Simulation summary

| Crystal | Space group | System | Theory | Remark | Result |
|---|---|---|---|---|---|
| Al3Cu8Ru | P3m1 | neutral antisite Ru on the Cu sublattice (RuCu) (site 1 of 8), supercell of 36 atoms | GGA-PBEsol | - | density of states within about 0.4 eV of the Fermi level 0.406 states/eV per atom |
| Pt2AgZn2 | P4/mbm | - | r²SCAN | - | lattice constant a 7.394 Å; lattice constant c 2.836 Å; density 13.47 g/cm³; mean distance to the nearest neighbour 2.603 Å; shortest distance between two atoms 2.545 Å |
| CaB2C2 | I4/mcm | (100) surface, 5.3 Å film | HSE | - | calculated smallest direct gap 2.728 eV |
| IrLa(10-10) | P63/mmc | 11.5 Å thick layer | HSE | doubtful: it includes the strain energy of another functional's geometry | surface energy 1.0 J/m² |
| Rh4CoNi4 | I4/mmm | - | r²SCAN | - | density of states within about 0.2 eV of the Fermi level 1.050 states/eV per atom; spin polarisation near the Fermi level -21.28 %; largest spin moment on one atom 2.134 μB |
| Al4AsSb3 | P3m1 | - | HSE | - | calculated smallest direct gap 0.941 eV; hole mass (harmonic mean over directions) 0.243 m_e |
| Ru2Co3Ni2 | Cm | - | MACE-MPA-0 (machine-learned potential) | - | formation energy 0.1 eV per atom |
| gamma′-Co3Ti | - | Fe-on-Co substitution (FeCo), site fraction 1/24 | SevenNet-l3i5 (machine-learned potential) | - | substitution energy 0.1 eV |